## Pt3Pd3Sc2 (Pmmm, No. 47)
DFT-r2SCAN results
modulus of elasticity in shear: 76.7 GPa
Young's modulus: 202 GPa
negative ratio of transverse to axial strain: 0.32
density ρ: 13.1 g/cm^3
incompressibility K: 187 GPa
universal anisotropy: 0.63

## Y2Mo4Al3C3 (C2/c)
DFT-r2SCAN results
NN Mo–C separation: 2.08 angstrom
NN Y–C separation: 2.48 angstrom
minimum Al–Al interatomic distance: 2.75 angstrom

## Zn8NiSc3 (R3m, No. 160)
DFT-r2SCAN results
theoretical E_g: 0.00 eV

## C2H10N12O (P-1)
r2SCAN + SOC results
r²SCAN energy gap with spin-orbit interaction: 3.68 eV

## Hf2TiAlC (P4/mmm)
DFT-r2SCAN results
NN Ti–C separation: 2.08 angstrom
NN Hf–C separation: 2.23 angstrom
NN Hf–Al separation: 3.05 angstrom

## Y8GeBi3Te4 (R-3m, No. 166)
r2SCAN+rVV10 results
optical dielectric constant (real part, 633 nm): 9.8
absorptive part ε_2 of the complex permittivity for 633 nm light: 8.1

## InPt2LaSi (P4/nmm, No. 129)
DFT-r2SCAN results
ρλ product along the least favorable axis: 17.3 ×10⁻¹⁶ Ω m²

## Al12Mo (Im-3, No. 204)
DFT-r2SCAN results
principal component of the electric field gradient at the molybdenum site: 0.00 ×10²¹ V/m²
principal component of the electric field gradient at the aluminum site: -1.99 ×10²¹ V/m²
aluminum electric field gradient (EFG) asymmetry parameter: 0.49
magnitude of the Al quadrupole coupling constant: 7.05 MHz
highest-frequency Al NQR line: 2.03 MHz